DFT results

## O9 Rh1 Ru2 Sr3 (P-3m1)
r²SCAN results
Weiss temperature: 139 K
spin wave stiffness D: 466 meV Å²
exchange stiffness coefficient: 5.9 pJ/m

## CaMg3(CO3)4 (R32), at 600 K
r²SCAN results
single-grain lattice thermal conductivity κ_l (a axis, 100 nm grain): 2.4 W/m-K
phonon thermal conductivity in the b direction inside one 100 nm grain: 2.4 W/m-K
κ_L along c in a single 100 nm grain: 2.5 W/m-K

## Ag2 F6 Ti1 (P4_2/mnm), aluminum dopant on a titanium site, at the defect's most favorable μ limit
r2SCAN with HSE06 band edges results
remark: further charges may be stable
defect formation energy with E_F halfway between the VBM and CBM: -0.16 eV

## CuFeIrO6 (C2/c)
r2SCAN+U results
Ir-site V_zz: 13.9 ×10²¹ V/m²
EFG asymmetry (Ir): 0.57
Ir quadrupolar coupling constant C_Q (absolute value): 275 MHz
highest-frequency Ir NQR line: 144 MHz

## O2 Pd1 (Pnnm)
HSE06 + spin-orbit coupling results
undoped Seebeck coefficient at 600 K in the density-of-states scattering model: -652 uV/K
undoped Seebeck coefficient at 900 K in the density-of-states scattering model: -579 uV/K

## Au1 Cu1 Se4 (P2_1/m), Mössbauer signal from 197Au nuclei
r²SCAN results
quadrupole splitting (QS) at the Au site: 2.46 mm/s
Au-site V_zz: 23.1 ×10²¹ V/m²
EFG asymmetry (Au): 0.12

## As2 Ba1 Ir1 Rh1 (I-4m2)
r²SCAN results
Ir-site V_zz: 2.01 ×10²¹ V/m²
EFG asymmetry (Ir): 0.00
Ir quadrupolar coupling constant C_Q (absolute value): 39.6 MHz
highest-frequency Ir NQR line: 19.8 MHz

## tetragonal LaVO4 (I41/amd), Mo on V's site, in the growth that favours it most
r2SCAN with HSE06 band edges results
remark: further charges may be stable
defect formation energy with E_F halfway between the VBM and CBM: -1.18 eV

## Zn2Ti3O8 (P4332), Cl on O's site, site 24e at 0.11 0.14 0.39, in the growth that favours it most
r2SCAN with HSE06 band edges results
remark: further charges may be stable
defect formation energy with E_F halfway between the VBM and CBM: -0.09 eV

## Ba1 Mg5 Si3 (Cmcm), conduction-band electrons
HSE06 + spin-orbit coupling results
Seebeck coefficient (1e+21 cm⁻³ doping, 300 K): -27 uV/K

## Gd1 Ir1 Si1 (Pnma)
r²SCAN results
Ir quadrupolar coupling constant C_Q (absolute value): 250 MHz
highest-frequency Ir NQR line: 143 MHz

## Cu1 Ir1 Y2 (P2_1/m)
r²SCAN results
Ir-site V_zz: 12.8 ×10²¹ V/m²
EFG asymmetry (Ir): 0.03
Ir quadrupolar coupling constant C_Q (absolute value): 253 MHz
highest-frequency Ir NQR line: 127 MHz